Calculations on aqueous-phase [Sn(C₂H₃O₂)(OH)₄(H₂O)]− (octahedral, singlet, ligand bound by 1 carboxyl O; ligand, in any protonation state: acetate) with ωB97M-V/SMD//B3LYP-D4 with no outer waters yield an intrinsic atomic orbital charge on Sn of 1.93 e, an intrinsic atomic orbital charge on the acetate ligand of -0.60 e, a mean intrinsic atomic orbital charge per hydroxide ligand of -0.60 e, an intrinsic atomic orbital charge on the water ligand of 0.07 e and an intrinsic atomic orbital charge on the most positive H of 0.424 e. Calculations on Si-site Cr at the Si-core 90° partial (Shockley type, basal plane) in SiC (space group P6₃mc) (4H polytype, Burgers vector 1/3⟨1-100⟩, line along ⟨11-20⟩, glide plane (0001), core structure: glide set, with the single-period reconstruction, one defect per 12.3 Å of line) with HSE06 on r2SCAN geometries (remark: not checked against measurements) yield a transition level above the bulk valence band (-1/-2, in the bulk) of 3.04 eV. Calculations on a Si atom (bonded to 3 O at 1.63 Å and 1 Si at 2.39 Å; 1.4 Å from the defect's centre; 3.3 Å into the amorphous SiO2 from the interface) at an O vacancy (charge 0; 3.0 Å into the amorphous SiO2 from the interface) in a stack of o-phase Hf₀.₅Zr₀.₅O₂(100) on an amorphous SiO₂ layer with r2SCAN ΔSCF on HSE06 geometries (remark: atoms' shifts narrowly missed their lab check; one small model of the interface; the alloy is an ordered stand-in; the frozen core made Si's shifts 12% too large in test molecules) yield a core-level Si 2p binding-energy shift (relative to the mean line inside the amorphous SiO2 without the defect) of -0.90 eV. Calculations on a polar Pca2_1 HfO₂(001) slab between the (110) faces of two molybdenum electrodes shorted together (8 cation planes thick, bcc Mo strained to fit the film, abrupt single-domain model, polarization counted from cubic fluorite, with 1 O added for each outermost cation at its top interface, polarized away from the top interface) with RPBE on r2SCAN+rVV10 geometries (remark: not checked against measurements) yield an out-of-plane electric field in the film (negative if it opposes the polarization) of 0.2 MV/cm.